Computed values

formula	space group	system	functional	remark	result
CsMgAgO2	Cmme	-	r2SCAN	-	density 5.110 g/cm³; mean distance to the nearest neighbour 2.232 Å; lattice constant a 5.547 Å; lattice constant b 12.56 Å; lattice constant c 5.543 Å; mean distance from the O site to its 3 nearest neighbours 2.028 Å
BiLiRb2	Cmcm	-	HSE06	-	lattice constant a 11.26 Å; lattice constant b 8.926 Å; lattice constant c 6.628 Å; density 3.857 g/cm³; mean distance to the nearest neighbour 3.272 Å; mean distance from Bi to its 2 nearest neighbours 2.752 Å
NiCdC2O6	R-3	-2% biaxial strain in the (0001) plane	HSE06	-	computed band gap 5.10 eV
AuLiSrGeS2Se2	P1	-	HISS	-	computed band gap 2.12 eV
K5H4F	R-3m	+3.6% shear strain between [0001] and [11-20]	r²SCAN0	-	computed band gap 5.47 eV
RaAs2O6	P-31m	-	HSE06	-	computed smallest direct gap 5.467 eV
Al4GeO8	C2/m	-2% uniaxial strain along [100]	DSH	-	computed band gap 8.03 eV
BiKF4	I4_1/amd	-	PBEsol	-	hole mass (harmonic mean over directions) 3.404 m_e; shear modulus (Hill average) 25.22 GPa; Young's modulus (Hill average) 66.87 GPa; elastic constant C11 89.88 GPa; elastic constant C12 45.49 GPa
ScAsS3Se	P1	-	HSE06	-	computed band gap 1.87 eV
In6Ir	P4/mmm	-	LDA (VWN)	doubtful	density of states within about 0.2 eV of the Fermi level 0.491 states/eV per atom
Pd2HfSr	P4/mmm	-	optB86b-vdW	-	lowest optical phonon at the zone centre (negative if imaginary) 66.96 cm⁻¹
Pd2B	Pnnm	-	HSE06	without LO-TO splitting	highest zone-center phonon frequency 573 cm⁻¹
LiTe2S	Cm	-	rVV10	-	volume 26.6 Å³ per atom
CdRbP	P4/nmm	-	LDA	-	hole mass (harmonic mean over directions) 0.428 m_e
Al3ZnRu2	Cmmm	-	PBEsol	-	lowest optical phonon at the zone centre (negative if imaginary) 86.63 cm⁻¹
α-Li3BN2	-	at 10 GPa	PET-OMat-S (machine-learned potential)	-	lowest optical phonon at the zone centre (negative if imaginary) 105.1 cm⁻¹